crystal	symmetry	system	theory	remark	result
ScZrTi₂P₂	I4mm	neutral interstitial Ti (Tiᵢ), 30 atoms/cell	r2SCAN meta-GGA	-	electronic density of states near the Fermi level (within about 0.4 eV) 0.721 states/eV per atom
(100) GdZnAsO surface	P4/nmm	thickness t = 5.9 Å	r2SCAN meta-GGA	-	magnetic moment 1.75 μ_B/atom
Sc₃CuAg₂Se₆	P3̄1m	-	MACE-MPA-0 (machine-learned potential)	-	G_H 14.85 GPa; aggregate Young's modulus Y (VRH) 41.49 GPa; maximum zone-centre phonon frequency ω_max of the modelled cell 234.4 1/cm; ν_H 0.397; isotropic aggregate V_P 3.883 km/s; shear sound speed (polycrystalline) 1.603 km/s
Au₄Ag₄Sn	I4/mmm	neutral missing Ag atom (V_Ag), vs. pure elements, 27 atoms/cell	r2SCAN meta-GGA	-	formation enthalpy 0.63 eV
ordered Si₀.₅Ge₀.₁Sn₀.₄	I4̄m2	B incorporated on the Si sublattice (B_Si) (site 3 of 3), substituted fraction x = 1/15	HSE06 hybrid DFT	doubtful: it includes the strain energy of another functional's geometry	substitution energy E_sub 1.48 eV
Sc₃NiPtCu₃	P6̄2c	-	OFR2	doubtful: it includes the strain energy of another functional's geometry	ΔE_mix vs. P6̄2m Sc₃Ni₂Cu₃ and P6̄2m Sc₃Pt₂Cu₃ 11.07 meV per atom
YSc₂GaN	P4/mmm	-	rMS-RPBEl	-	electronic density of states near the Fermi level (within about 0.4 eV) 0.447 states/eV per atom
ordered Ge₀.₁₂₅Si₀.₈₇₅	R3̄m	+0.8% biaxial strain in the (0001) plane ({111} of the parent cubic lattice)	DFT (PBEsol)	-	electronic density of states near the Fermi level (within about 0.4 eV) 0.482 states/eV per atom
(100) CdZn₂S₃ surface	Imm2	thickness t = 3.9 Å	DFT (PBEsol)	-	electron affinity χ 3.53 eV
Mg₂ZrRh	P4mm	-	r2SCAN+rVV10	-	electronic density of states near the Fermi level (within about 0.2 eV) 0.659 states/eV per atom; mean Fermi speed 2.982 10⁵ m/s
MgTiPt₆	P4/mmm	neutral missing Ti atom (V_Ti), vs. pure elements, 32 atoms/cell	SevenNet-l3i5 (machine-learned potential)	-	formation enthalpy 4.13 eV
NiAs-type PtSn	-	Ge incorporated on the Sn sublattice (Ge_Sn), doped with 25% germanium	DFT (PBEsol)	-	electronic density of states near the Fermi level (within about 0.4 eV) 0.389 states/eV per atom